DFT results

sodium hexachloropalladate(IV) (P2$_1$/c) / DFT-r2SCAN / electron density-of-states effective mass: 4.3 m_e / effective density of states for electrons at T = 300 K: 2.2e+20 per cm³ / energy difference between the first and second conduction bands: 0.00 eV / m$_h$*: 7.9 m_e / hole DOS mass m$_{dh}$: 8.5 m_e / N$_v$ at 300 K: 6.2e+20 per cm³
Sr$_2$MgPd$_4$Al$_3$ (P$\bar{4}$m2) / DFT-r2SCAN / Sr 4d PDOS at E$_F$ (states/eV/Sr atom): 0.43 / Pd 4d PDOS at E$_F$ (states/eV/Pd atom): 0.18 / Al 3p PDOS at E$_F$ (states/eV/Al atom): 0.61
BaAuGa$_2$Sn (I4mm) / DFT-r2SCAN / CIELAB lightness: 79 / color coordinate a*: 1 / color parameter b*: -1 / C* value in CIELAB color space: 1
La$_5$Ni$_2$Pd$_5$ (C2/m) / DFT-r2SCAN / imaginary part of the dielectric constant due to interband transitions at 3 eV: 13 / imaginary part of the dielectric constant due to interband transitions at 5 eV: 7.3
iridium trifluoride (Fd$\bar{3}$m) / r2SCAN shifted to the HSE06 gap + SOC / direct absorption onset at α = 10 μm⁻¹: 4.06 eV / coefficient of direct absorption for 589 nm light: 0.00 per μm / maximum theoretical PV efficiency for a 0.5-micrometer-thick absorber (direct absorption only): 2.0 %
BaPdPuO$_6$ (P$\bar{3}$1c) / DFT-r2SCAN / size of the O NMR quadrupolar coupling C$_Q$: 7.12 MHz / frequency of the uppermost O NQR line: 2.03 MHz
C$_{24}$H$_{20}$FeN$_{10}$O$_2$ (P$\bar{1}$) / r2SCAN+rVV10 / energy above the convex hull: 235 meV atom⁻¹ / E$_{coh}$ per atom: 5.14 eV/atom / crystal density: 1.52 g cm⁻³
TaSb$_3$O$_8$ (Pc) / DFT-r2SCAN / mean atoms-in-molecules (AIM) charge on Ta: 3.07 e / mean atoms-in-molecules (AIM) charge on Sb: 2.41 e / mean atoms-in-molecules (AIM) charge on O: -1.29 e